* ordered Sb2Se1.5Te1.5, 2D sheet, +0.75% uniaxial strain along the shortest lattice vector: PET-OMat-S (machine-learned potential) energy relative to the unstrained cell 0.321 meV/atom, uniaxial stress, positive in tension 0.406 N/m
* CuGaAl (F-43m): r²SCAN (remark: without LO-TO splitting) highest zone-center phonon 267 cm-1
* Sn4Se5S3 (Cm), +2% biaxial strain in the (010) plane, other dimensions held: HSE06@PBE calculated smallest direct gap 1.062 eV
* W2SnS5Se, sheet: PBE mean distance to the nearest neighbour 2.456 Å, height between the outermost atoms 3.310 Å, lattice constant a 3.302 Å, lattice constant b 18.36 Å, mean distance from the Sn site to its 6 nearest neighbours 2.717 Å
* Zr8Mo4CN3 (P-3m1), at 4 GPa: r2SCAN+SOC density of states within about 0.4 eV of the Fermi level 0.876 states/eV per atom
* silicon carbide (P3m1), at a pressure of 4.5 GPa: GFN1-xTB (tight binding) calculated smallest direct gap 2.934 eV [measured: SiC (3C, F-43m) at ambient pressure: smallest direct gap = 5.8 eV (X5v-X1c critical point transition, assigned with band calculation, reflectivity)]
* LaBiSc2O6 (P4/mmm): HSE03 calculated smallest direct gap 2.720 eV
* BiSbSe3 (Cc), +2% biaxial strain in (100), no Poisson relaxation: WC energy relative to the unstrained cell 6.752 meV/atom, mean in-plane stress, positive in tension 1.907 GPa
* HfSSe (R3m), +2.4% uniaxial strain along [1-100]: PBE+D3(BJ) volume 23.1 Å³/atom
* NbW6 (Fmmm), uniaxial strain ∥ [001]: -1%: PET-OMat-S (machine-learned potential) energy relative to the unstrained cell 1.644 meV/atom, uniaxial stress, positive in tension -3.147 GPa
* EuTl4Te3 (I4/mcm): PBE+U formation energy -0.80 eV/atom
* CuCr4VS8 (F-43m), +3% biaxial strain in (001), no Poisson relaxation: PBE (remark: not the ground state) mean distance to the nearest neighbour 2.374 Å, shortest distance from Cr to its first shell of neighbours 2.392 Å, longest distance from Cr to its first shell of neighbours 2.504 Å